Simulation summary

Crystal & Space group & System & Theory & Remark & Result & measured \\
\hline
SbSe2 & C2/m & sheet, 1 layer & r2SCAN+D3(BJ) & - & calculated direct band gap 1.842 eV & - \\
Ta2NbWC4 & R3m & (11-20) surface plane, 7.8 Å thick film & N12 & - & density of states N(E) averaged over approximately EF ± 0.2 eV 0.428 states/eV per atom & - \\
CaO4Cl2 & - & neutral Cl vacancy in a sheet, 28-atom cell & HSE06 & - & calculated gap between the highest occupied and lowest unoccupied levels 2.881 eV; total spin moment per cell 1 Bohr magnetons; largest local spin magnetic moment μ_spin 0.347 Bohr magnetons & - \\
La2CoAlO6 & R-3 & - & HSE06 & - & average electron effective mass 1.18 mₑ & - \\
NbCu2 & P63/mmc & - & PET-MAD-S 1.6 (machine-learned potential) & - & modulus of rigidity (Hill average) 74.13 GPa; E_Hill 196.5 GPa; elastic constant C11 288.2 GPa; elastic constant C12 143.2 GPa; elastic constant C13 131.5 GPa; elastic constant C33 297.6 GPa & - \\
InGaAs2 & C222 & neutral As vacancy (site 2 of 2), 24-atom cell & rVV10 & - & calculated largest energy gap near the Fermi level 0.282 eV; calculated gap between the highest occupied and lowest unoccupied levels 0.000 eV & undoped Ga0.5In0.5As (alloy, F-43m): band gap 0.75 eV \\
Pb7Se3Te4 & Cm & neutral Se vacancy (site 2 of 3), 42-atom cell & HSE06 & - & calculated largest energy gap near the Fermi level 0.795 eV; calculated gap between the highest occupied and lowest unoccupied levels 0.795 eV & - \\
NiAgCu4 & P-3m1 & - & SevenNet-l3i5 (machine-learned potential) & - & volume per atom 12.9 Å³ per atom & - \\
FeB2O4 & C2/c & Cu at the Fe position (CuFe), site fraction 1/4 & r2SCAN+rVV10 & not the ground state & total spin moment per cell 13 Bohr magnetons; largest local spin magnetic moment μ_spin 3.747 Bohr magnetons & - \\
NbNiSi & P4/nmm & (100) surface plane, 7.1 Å thick film & PBEsol & - & density of states N(E) averaged over approximately EF ± 0.2 eV 0.959 states/eV per atom & - \\
Fe2Co2Pd3Ni & P2/m & Pb at the Pd position (PbPd) (next to 4 Co, 4 Fe and 4 Pd), site fraction 1/12 & r2SCAN & - & density of states N(E) averaged over approximately EF ± 0.4 eV 0.659 states/eV per atom; degree of spin polarisation around EF -60.87 %; total spin moment per cell 47.34 Bohr magnetons; largest local spin magnetic moment μ_spin 3.250 Bohr magnetons & - \\
Ca3Y & P4/nmm & (001) surface plane, 21.5 Å thick film & r2SCAN & - & surface formation energy 0.50 J/m^2 & - \\
HfTa2NbN4 & P3m1 & (11-20) surface plane, 6.0 Å thick film & PBEsol & - & vacuum work function 4.02 eV & - \\
SrRh2Al2 & P4/nmm & (100) surface plane, 4.3 Å thick film & LDA & - & vacuum work function 2.29 eV & - \\
Ca2Ir3O8 & R-3m & neutral native Ca interstitial (Ca_i), 26-site supercell, all Δμ = 0 relative to the elemental phases & PET-OMat-S (machine-learned potential) & - & ΔEf -2.18 eV & - \\
Mg2La3In4 & C2/m & (010) surface plane, 5.0 Å thick film & r2SCAN & - & vacuum work function 3.49 eV & - \\
ordered Hg0.8Zn0.2Se0.4Te0.6 & Cm & - & M08-HX & - & calculated largest energy gap near the Fermi level 2.302 eV; calculated gap between the highest occupied and lowest unoccupied levels 2.302 eV & - \\
Mg3Pt3Zn2 & P63/mcm & Ga at the Zn position (GaZn), site fraction 1/8 & r2SCAN & doubtful & substitution energy E_sub -0.09 eV & - \\
L21 TiMn2Al & - & - & PBEsol & - & volume per atom 12.7 Å³ per atom & - \\
Zr3Pd4Sb4 & I-42m & neutral Sb vacancy (site 1 of 2), 33-atom cell & r2SCAN+D3(BJ) & doubtful: the moment doesn't fit the electron count, so bands are partly filled on this k-mesh & total spin moment per cell 0.780 Bohr magnetons; largest local spin magnetic moment μ_spin 0.147 Bohr magnetons & - \\
ordered Sn0.5Ge0.5Te0.5S1.5 & P1 & - & PBEsol & - & ΔHf -0.25 eV atom⁻¹ & - \\
ordered Hf0.8Ti0.2N & I4/m & (001) surface plane, 6.7 Å thick film & PET-OMat-S (machine-learned potential) & - & surface formation energy 1.11 J/m^2 & - \\
Y3O & P6322 & neutral native O interstitial (O_i), 24-atom host supercell, Y-rich regime & HSE06 & doubtful: it includes the strain energy of another functional's geometry & ΔEf -0.18 eV & - \\
Sc3PdAl3Si2 & P31m & Sn at the Si position (SnSi), site fraction 1/6 & r2SCAN+rVV10 & - & substitution energy E_sub 0.78 eV & - \\